| compound | symmetry | system | method | remark | result |
|---|---|---|---|---|---|
| ZrO2:Ge (6.25 cat%) in the monoclinic P21/c phase | - | stress-free, Zr30Ge2O64 SQS supercell, one configuration | r²SCAN+rVV10 | - | cell angle beta 98.7 degrees; V per cation 34.91 Å^3 |
| gallium zinc oxide (amorphous, 1 Ga per 1 Zn) | - | Zn atom (neighbours O at 1.90, 1.91, 1.91 and 2.35 Å; nearest metal Ga at 2.87 Å; 2.34 Å from the defect) at interstitial H (charge +1; as a hydroxyl; nearest metals Zn at 2.3 Å, Zn at 2.4 Å, Zn at 2.5 Å, Zn at 2.8 Å and Zn at 3.2 Å) | r²SCAN ΔSCF | not checked against measurements; a learned potential made the glass; without the cell's charged background, about 0.2 eV higher per unit of positive charge | Zn 2p XPS binding energy shift vs. the mean over Zn atoms in the defect-free film -0.18 eV |
| hexagonal gallium nitride | - | H interstitial neighboring a native N interstitial, charge 0, C1 symmetry, local vibrational mode: the 2nd highest of 8, a bend or wag of H across its bond to N | r2SCAN meta-GGA | - | kinetic energy distribution (KED) fraction for the H atom in the defect 0.91; kinetic energy distribution (KED) fraction for the N atom in the defect 0.06; normalized kinetic energy distribution (KED) weight in the mode for a neighboring N atom 1.02 Å away from the defect's H 0.04; angle between the c axis and the displacement of the defect H atom 40 degrees |
| bare TiN(100) slab | - | reaction [C4H9O3P]H* + MoO2Cl2 → [C4H9O3P]MoOCl2(OH)* at a full inhibitor layer of butylphosphonic acid (bound by BuPO3H2 → PC4H10O3* + ½ H2; 5.6 per nm²), 1.78 nm² supercell, gas pressure 10 Pa | transition-state theory on rev-vdW-DF2//r²SCAN+rVV10 | not checked against measurements; a higher saddle may lie on the way; with estimated vibrations | Arrhenius activation energy of the reaction from the adsorbed state at 400 °C 2.79 eV; log10 of the forward rate constant from the adsorbed state (s⁻¹) at 400 °C -10.4; log10(r_fwd / s⁻¹) per site at 400 °C, reverse reaction neglected -20.7 |
| AlHfPt | P-62c, hexagonal | r2SCAN-optimized geometry | DFT (PBEsol) | - | ρ₀λ product along a (constant mean free path approximation) 53.9 ×10⁻¹⁶ Ω m²; (ρ₀λ)_c, constant mean free path 14.2 ×10⁻¹⁶ Ω m²; ρ×λ figure of merit (constant mean free path, from the isotropic average of the conductivity tensor) 27.9 ×10⁻¹⁶ Ω m² |
| RhF adsorbed on I-precovered Rh(111) with 4.0 I atoms per nm² | - | periodic surface cell of 1.01 square nanometres | rev-vdW-DF2 | this method missed its lab check on clean surfaces | formation energy E_f with respect to solid rhodium and gaseous HF and H2 1.11 eV; weakening of adsorption relative to the clean surface (positive if weaker) 0.08 eV |
| H⁺ release from C4H6O5 forming C4H5O5⁻ in aqueous medium | - | ligand, in any protonation state: L-malate | PBE0-D3(BJ)/SMD//B3LYP-D4 with 12 explicit outer waters | the method's mean absolute error on like measurements is 1.6 log units | −log Ka at 25 °C 4.3 |
| Si dangling bond (backed by two N and one O) with P in place of the Si near the interface of Si4O5N2 on Si(001) | - | depth in a-Si4O5N2 = 4.1 Å, relative to interface 1 | TASK | one site in one model; shallow levels aren't counted; includes a wider rearrangement of the stack | most stable charge state over the full Si bandgap 0.00 e |
| clean Si(001)-(2×1) with rebonded SB steps | - | reaction H2O(g) → OH* + H* (dissociative adsorption) at two neighbouring rebonded atoms at a step's foot (bare Si and bare Si), 4.73 nm² simulation cell | rev-vdW-DF2//r²SCAN+rVV10 | not checked against measurements; a structure isn't fully relaxed; its electronic state is in doubt; the steps were kept buckled, though a level form with spins is lower in some methods | reaction energy from separated reactants to product -2.55 eV |
| amorphous SiO2 after drying, with exposed, strained Si and a free OH coverage of 1.4 per nm² | - | reaction Ge2H6 → Ge2H5* + H* (with the H going to the surface's O, opening one of the surface's Si-O bonds), 1.45 nm² periodic slab model | r²SCAN+rVV10 | one patch of a glass that a learned potential made; the slab has a lower form | dTS(H–O) of the bond formed in the reaction 1.33 Å; dTS(Ge–Si) of the bond formed in the reaction 2.64 Å; Ge–H separation at the saddle point for the bond that breaks 1.79 Å; O–Si separation at the saddle point for the bond that breaks 1.95 Å; minimum possible magnitude of the transition state's imaginary frequency 1067 cm⁻¹ |
| gas-phase reaction CuI → Cu + I | - | - | ωB97M-V//PBE0-D3(BJ) | - | enthalpy of bond dissociation at 298 K 269.5 kJ/mol; reaction Gibbs free energy at 298 K and 1 bar 242 kJ/mol; reaction Gibbs free energy at 500 K and 1 bar 223 kJ/mol; reaction Gibbs free energy at 700 K and 1 bar 204 kJ/mol |
| iridium | Fm-3m, cubic | V solute–vacancy exchange jump into a neighboring Ir site, d = 2.72 Å, Δ(x, y, z) = (0, 0.5, 0.5) in fractional coordinates | r²SCAN + a wind-force scattering model | this method missed its lab check; rough, as its electronic state may switch along the path; not relaxed in its magnetic state; its sign is often wrong in transition metals | wind effective charge–resistivity product K for current along the hop direction (negative if the atom is pushed with the electrons) 141 μΩ-cm |
| amorphous InGaZnO4 (cooled at 270 K/ps) | - | O atom (bonded to 2 In, 1 Ga and 1 Zn; 3.41 Å from the defect) at interstitial H (charge +1; as a hydroxyl; nearest metals In at 2.4 Å, In at 2.6 Å, Zn at 2.8 Å, Zn at 2.8 Å and Ga at 2.8 Å) | r2SCAN meta-GGA | such values missed their lab check; a learned potential made the glass | C_Q(¹⁷O) 3.13 MHz; EFG tensor asymmetry 0.88 |
| NaTaO3 in its perovskite form | - | Cc-symmetry film with +3% equibiaxial strain in the (001) plane | r²SCAN+rVV10 | not checked against measurements | E(strained) − E(stress-free) 99.9 meV per formula unit; average in-plane normal stress (positive in tension) 7.3 GPa |
| gaseous Ge(O)Me2⁻ | - | doublet, anion of: dimethyloxogermanium | ωB97X-D3(BJ) | - | net Hirshfeld charge on the Ge atom 0.09 e; net Hirshfeld charge on the O atom -0.62 e; Hirshfeld fragment charge per coordinated methyl group -0.23 e; integrated spin density on the Ge atom (Hirshfeld partitioning) 0.56; integrated spin density on the O atom (Hirshfeld partitioning) 0.23; Hirshfeld spin population on each methyl ligand 0.11 |
| Pca2₁ Hf0.5Zr0.5O2 with 6.25% Er on cation sites, compensated by vacancies on 1.56% of O sites | - | coherently strained (111) film, +2% biaxial, disorder represented by one Hf15Zr15Er2O63 quasirandom cell, single ferroelectric domain, 1-axis long, 3-axis parallel to the fluorite-referenced polarization | DFT (PBEsol) | not checked against measurements | piezoelectric strain coefficient d33,f of a clamped thin film, normal to the film plane 0.66 pm/V |